{"compound": "iridium monosilicide", "space_group": "Pnma, no. 62", "system": "one excess Sb atom, on a Si site, having kicked out the Si atom", "method": "r²SCAN", "Bader charge of Sb [e]": 0.77, "magnetic moment of Sb [μB]": 0, "relaxation volume [Å³]": 24.4, "shortest Sb-Ir distance [Å]": 2.57, "shortest Sb-Si distance [Å]": 2.84}